DFT results

1. orthorhombic PtPdGeSi [#26], (010) surface, 18.5 Å thick film: PBE surface energy γ 1.63 J/m2
2. SnTiO4 [P312]: PBEsol (remark: doubtful) direction-averaged hole mass m<sub>h</sub> (harmonic mean) 4.099 m0
3. Al4BP5 [Cm]: r²SCAN E<sub>form</sub> -0.57 eV/atom
4. orthorhombic CoCu [#59]: PBEsol lowest optical-branch frequency at the BZ center (negative for an imaginary mode) 137.4 cm^-1
5. hexagonal Zr<sub>3</sub>MoN<sub>4</sub> [#187], (11-20) surface, 7.8 Å thick film: r²SCAN (remark: doubtful: it includes the strain energy of another functional's geometry) surface energy γ 1.89 J/m2
6. tetragonal Fe<sub>2</sub>PCl [#99], two-dimensional (2D) nanosheet, 4-layer-thick film: rev-vdW-DF2 DOS near E<sub>F</sub> (about ±0.2 eV) 0.673 states/eV per atom, electron spin polarization in an energy window around E<sub>F</sub> -21.60 %, maximum atom-resolved spin moment 2.161 μ_B
7. monoclinic VPtSSe<sub>3</sub> [#6], two-dimensional (2D) nanosheet, number of layers: 1: LDA (remark: doubtful) workfunction 4.87 eV
8. GeSi5 [Imm2], P substituting for Si (next to 2 Ge and 2 Si), 1 in 25: PET-OMat-S (machine-learned potential) energy of substitution 0.12 eV
9. orthorhombic InGa<sub>6</sub>Sb<sub>7</sub> [#44]: PBEsol E<sub>form</sub> -0.11 eV/atom
10. rhombohedral LaAlH<sub>6</sub> [#166]: PET-OMAD-S (machine-learned potential) V/N 9.5 Å3/atom
11. monoclinic MnHgSe<sub>2</sub> [#8]: PBE maximum atom-resolved spin moment 4.103 μ_B
12. orthorhombic MoW<sub>2</sub>O<sub>9</sub> [#65]: r²SCAN+rVV10 direction-averaged hole mass m<sub>h</sub> (harmonic mean) 1.863 m0, Hill shear modulus 119.2 GPa, Hill-averaged Young's modulus 295.5 GPa, max. Γ phonon freq. (computed cell) 985.7 cm^-1, Voigt-Reuss-Hill Poisson ratio ν<sub>VRH</sub> 0.240, longitudinal sound velocity v<sub>l</sub> (polycrystalline) 7.842 km s⁻¹